DFT results

| compound | symmetry | case | theory | remark | result |
|---|---|---|---|---|---|
| BaLaAu2Sn2 | P-3m1 | +1.5% uniaxial strain along [0001], other dimensions held | HSE06 | - | theoretical bandgap 0.00 eV |
| tetragonal W-Pt-Cd compound WPtCd | P4/nmm, no. 129 | - | vdW-DF3-opt1 | - | mean atomic volume 16.7 Å³ per atom |
| tetragonal In2GaP2Sb | I-4m2, no. 119 | - | r²SCAN | - | direction-averaged hole mass mh (harmonic mean) 0.097 m₀ |
| tetragonal CaYNO | P4/mmm, no. 123 | - | MACE-MPA-0 (machine-learned potential) | - | mean atomic volume 14.5 Å³ per atom |
| CdZn2Se2Te | Cmc21 | - | PBEsol | without LO-TO splitting | top zone-centre optical mode 215 1/cm |
| MgOF | C2/m | - | PBEsol | - | wavenumber of the lowest-lying optical phonon at the Brillouin zone centre (negative if imaginary) 193.3 1/cm |
| rhombohedral gallium carbide Ga4C3 | R-3m, no. 166 | -0.8% biaxial strain in the (0001) plane | HSE06 | - | theoretical lowest direct band-gap energy E_dir 2.201 eV; strain energy per atom 2.136 meV per atom; average in-plane stress (σxx + σyy)/2 (tensile > 0) -3.524 GPa |
| trigonal cadmium mercury zinc sulfide CdHg3Zn2S6 | P3m1, no. 156 | - | Stillinger-Weber (force field) | - | bulk modulus B0 80 GPa |
| tetragonal V-Pd compound V2Pd | P4/nmm, no. 129 | at 2 GPa | PBEsol | - | wavenumber of the lowest-lying optical phonon at the Brillouin zone centre (negative if imaginary) 90.61 1/cm |
| tetragonal Mn-Fe-Zn compound MnFeZn4 | P4/mmm, no. 123 | - | r²SCAN | doubtful; without LO-TO splitting | top zone-centre optical mode 238 1/cm |
| Y3InS6 | R3 | - | MACE-MPA-0 (machine-learned potential) | - | E_f -1.67 eV per atom |
| Si5C4Ge | I-4m2 | - | r²SCAN | - | wavenumber of the lowest-lying optical phonon at the Brillouin zone centre (negative if imaginary) 119.0 1/cm |
| tetragonal Sn-Cu compound Sn2Cu | I4/mcm, no. 140 | - | PBEsol | - | mean atomic volume 20.3 Å³ per atom |
| monoclinic Mg2Cd2TeS3 | Cm, no. 8 | - | r²SCAN | - | maximum phonon frequency at Γ (simulation cell) 345.9 1/cm; ΔE_mix vs. Cm MgCdS2 and Cm MgCdTe2 34.07 meV per atom |
| TiAs2O6Cl2 | P-3 | - | SCAN+rVV10 | - | E_f -1.78 eV per atom |
| monoclinic Cu2ZnSiSSe3 | Cm, no. 8 | +1.6% biaxial strain in the (001) plane, other dimensions held | PBEsol | - | theoretical bandgap 0.43 eV |